Simulation summary

C$_6$H$_{18}$MgN$_4$O$_{12}$S$_2$ [P$\bar{1}$] by r²SCAN+rVV10 => m$_h$* at 6° from [101] 12 m0, m$_h$* at 5° from [10$\bar{1}$] 22 m0
Ca$_2$ScSbO$_6$ [P2$_1$/c] by r²SCAN => m$_h$* (16° from c*) 3.3 m0, b-axis hole effective mass 5.2 m0, m$_h$ at 16° to [100] 5.3 m0
YbB2O4Cl [P-1] by r²SCAN => effective hole mass along a direction 7 degrees from the crystallographic b axis 1.1 m0, m* of holes at 7° from the normal to (100) 19 m0
Ca$_5$P$_3$F [P6$_3$/mcm] by r²SCAN => ab-plane hole mass 0.34 m0, effective mass of holes in the c direction 0.13 m0
SrDyF$_5$ [C2/c] by r²SCAN => m$_h$ at 21° to [100] 2.4 m0, m$_h$* at 14° from [101] 5.7 m0, b-axis hole effective mass 10 m0
Ba$_3$ScMo$_2$O$_9$ [Cm] by r²SCAN+U => b-axis hole effective mass 0.68 m0, effective mass of holes in the c direction 5.7 m0
CdAl$_2$GeO$_6$ [C2/c] by r²SCAN => m$_h$ at 15° to [100] 4.0 m0, m$_h$* (15° from c*) 14 m0
NaBaCrCl$_6$ [P312] by r²SCAN+U+rVV10 => ab-plane hole mass 11 m0, effective mass of holes in the c direction 9.2 m0
Ba$_2$(CN$_2$)Br$_2$ [C2/m] by r²SCAN+rVV10 => hole eff. mass (a direction) 6.3 m0, b-axis hole effective mass 9.4 m0, m$_h$* (⊥ ab plane) 27 m0
Y2UO6 [Immm] by r²SCAN => hole eff. mass (a direction) 1.0 m0, b-axis hole effective mass 1.8 m0, effective mass of holes in the c direction 2.2 m0
CaHCl$_2$ [C2/m] by r²SCAN+rVV10 => m* of holes at 8° from the normal to (100) 1.9 m0, b-axis hole effective mass 5.1 m0, hole effective mass at 8 degrees from the crystallographic c direction 6.6 m0
Cs$_2$SeBr$_2$F$_4$ [I4/mmm] by r²SCAN+rVV10 => effective mass of holes in the c direction 0.13 m0
double perovskite NaPr$_2$IrO$_6$ by r²SCAN => m$_h$* at 15° from [10$\bar{1}$] 5.7 m0, m$_h$* at 19° from [101] 14 m0
LaPuNI$_2$Br [C2/m] by r²SCAN+rVV10 => b-axis hole effective mass 6.0 m0
RbBBr$_4$ [Cmcm] by r²SCAN+rVV10 => hole eff. mass (a direction) 5.0 m0, b-axis hole effective mass 6.7 m0, effective mass of holes in the c direction 9.1 m0
Ba$_3$LaScS$_6$ [R$\bar{3}$c] by r²SCAN+rVV10 => ab-plane hole mass 2.7 m0, effective mass of holes in the c direction 3.0 m0